Calculated properties

Formula; Symmetry; Case; lab value; Method; Remark; Result
rhombohedral Cr5O12; R-3, rhombohedral; -; -; r2SCAN+U; -; "mass per unit volume 3.02 g/cc; decomposition energy (negative if stable) -7 meV atom⁻¹"
tetragonal Cd8Ag(211) surface; I4/mmm, tetragonal; -; -; DFT-r2SCAN; -; specific surface energy 0.52 J m-2
wurtzite AlSb; -; point defect H_{i}; -; r2SCAN+rVV10, against HSE06's band edges; -; "donor ionisation energy (E_C − E_D) 1.19 eV; energy of the defect's acceptor level (E_VBM = 0) 0.45 eV; depth of the deepest CTL from the closest band edge 0.45 eV; ΔE_form(H_i, q = +1) at the VBM 1.53 eV"
PbI2; Pnnm; -; PbI2 (P-3m1): band gap 2.32 eV (298 K, direct); DFT-HSE06; -; calculated smallest direct band-gap energy E_g,dir 2.87 eV
rhombohedral PbMgBaAs2(0001) surface; R-3m, rhombohedral; -; -; r2SCAN+rVV10; -; ionization energy 3.94 eV
tetragonal Ru15Sr8As16; P-4m2, tetragonal; -; -; DFT-r2SCAN; -; volume per atom 20.2 Å3/atom
trigonal Ga4Au2NiGe2; P-3m1, trigonal; -; -; DFT-PBEsol; -; net spin moment 0.00 μ_B/atom
trigonal GaLiS2; P3m1, trigonal; -; -; DFT-r2SCAN; or more; hole effective mass in the heaviest direction 50 mₑ
cubic Sc26CsC20; Fm-3m, cubic; -; -; DFT-r2SCAN; the magnetic order is undecided; net spin moment 0.04 μ_B/atom
rhombohedral Mo3Al2O12; R-3c, rhombohedral; -; -; DFT-r2SCAN; -; E_form -2.46 eV per atom
orthorhombic InAsS3; Cmc21, orthorhombic; -; -; DFT-HSE06; -; "calculated smallest direct band-gap energy E_g,dir 2.08 eV; calculated band gap in the presence of spin-orbit coupling 1.47 eV"
orthorhombic Ba3SiO; Pnma, orthorhombic; -; -; r2SCAN+rVV10; -; "mass per unit volume 4.99 g/cc; decomposition energy (negative if stable) -32 meV atom⁻¹; cohesion energy 4.32 eV per atom"